DFT results

[r²SCAN+rVV10] rhombohedral gallium oxide (011̄2) on disilicon dinitride oxide (100), fit 3: smallest cross-interface atomic separation = 1.65 angstrom
[r²SCAN+rVV10] nickel monoaluminide (110)–rock salt-type sodium fluoride (110) interface: interface distance d_int = 2.34 angstrom
[r²SCAN+rVV10] platinum (111)–BaO-terminated cubic perovskite-type barium stannate (001) interface (remark: this method failed a lab check: a work of adhesion's change between two substrates): interface separation energy = 0.870 J/m², adhesion work (no more than twice the surface energy of the metal) = 0.872 J/m², contact angle θ = 126 deg
[r²SCAN+rVV10 with HSE06 band edges] indium (101)/beryllium aluminate (100) (remark: this method failed a lab check: a barrier's change between two metals on one substrate): electron Schottky barrier = 4.50 eV, hole Schottky barrier = 3.90 eV
[r²SCAN+rVV10] Cd₂GeAs₄ (100) on Hf₂N₂S (0001): work of separation per unit area = 0.830 J/m², smallest cross-interface atomic separation = 2.46 angstrom, interfacial dipole energy = -0.181 eV
[r²SCAN+rVV10 with HSE06 band edges] I-42d CuAlS2(101) on Fd-3m Si(110): ΔEv (CuAlS₂ relative to Si) = -0.909 eV, ΔEc (CuAlS₂ relative to Si) = 1.11 eV
[r²SCAN+rVV10] aluminum tantalate (010) on monoclinic bismuth vanadate (111̄): work of separation per unit area = 0.856 J/m², smallest cross-interface atomic separation = 1.85 angstrom, interfacial dipole energy = 1.01 eV
[r²SCAN+rVV10] aluminum antimonide (111)B on molybdenum diselenide (0001): work of separation per unit area = 0.256 J/m², smallest cross-interface atomic separation = 3.69 angstrom, interfacial dipole energy = 0.140 eV
[r²SCAN+rVV10 with HSE06 band edges] Fd-3m ZnGa2O4(110) on P4mm BaTiO3(110), fit 2: ΔEv (ZnGa₂O₄ relative to BaTiO₃) = -0.178 eV, ΔEc (ZnGa₂O₄ relative to BaTiO₃) = 0.957 eV
[HSE06 with spin–orbit coupling] InGaP (In content 37.5%)/ZnSeTe (Te content 18.75%) heterojunction on GaAs(110) (remark: this method failed a lab check: barrier for electrons): ΔEc (ZnSe₀.₈₁₂₅Te₀.₁₈₇₅ relative to In₀.₃₇₅Ga₀.₆₂₅P) = -0.0308 eV
[r²SCAN+rVV10] I4/mmm In(001) on P213 PtAl(100): work of separation per unit area = 1.76 J/m², smallest cross-interface atomic separation = 2.71 angstrom, contact potential difference V_CPD = -0.647 eV
[DFT (r2SCAN)] CuMnZr₄ (space group P4/mmm), partner: MgO(001), face: (0 0 1): r2SCAN-calculated adhesion work W_adh at the interface with MgO(001) = 1.88 J/m²
[r²SCAN+rVV10] bilayer CuTe₂Br: separation energy per unit area = 0.323 J/m², shear stiffness = 21.1 GPa/nm, vertical separation Δz from the lower layer's top atom to the upper layer's bottom atom = 2.54 angstrom
[r²SCAN+rVV10 with HSE06 band edges] ScNiSb (110) on top of germanium monosulfide (001): ΔEv (ScNiSb relative to GeS) = 0.475 eV, ΔEc (ScNiSb relative to GeS) = -0.853 eV
[r²SCAN+rVV10 with HSE06 band edges] Pnma Ni2Si(100) on Fm-3m CaF2(111) (remark: this method failed a lab check: a barrier's change between two metals on one substrate): electron Schottky barrier = 3.09 eV, hole Schottky barrier = 6.40 eV
[r²SCAN+rVV10] InCu₆Ge (space group P6̄m2): magnetization M = 0.00 μB/atom